Calculated properties

Q: What does r2SCAN give for hexagonal LaHf3 in P-6m2?
A: The ρ0λ within the basal plane is 14.47 10⁻¹⁶ Ω m² and the c-axis resistivity scaling figure of merit (ρ0λ) is 23.28 10⁻¹⁶ Ω m².

Task: estimate the PBEsol result for WC-type HfS.
Answer: enthalpy of formation -1.66 eV/atom

Q: What does r2SCAN give for In5BAs2Sb4 in P3m1?
A: The lowest Γ-point phonon frequency excluding acoustic modes (imaginary reported as negative) is 16.67 1/cm.

Task: estimate the r2SCAN result for SrAgGa3 in I4mm.
Answer: c-axis resistivity scaling figure of merit (ρ0λ) 16.32 10⁻¹⁶ Ω m²

Q: What does PET-MAD-S 1.6 (machine-learned potential) give for tetragonal TiRh4 in I4/m (remark: without LO-TO splitting)?
A: The highest Γ-point phonon frequency is 213 1/cm.

Task: estimate the PBEsol result for tetragonal CrLi8 in I4/mmm (keeping the CrAu8 lattice).
Answer: magnetic moment 0.54 Bohr magnetons per atom

Q: What does PBEsol give for monoclinic SnGe2SiO8 in P2/m?
A: The enthalpy of formation is -1.93 eV/atom.

Q: What does HSE06 give for tetragonal YHfIr2Al in I-4m2?
A: The calculated E_gap is 0.00 eV.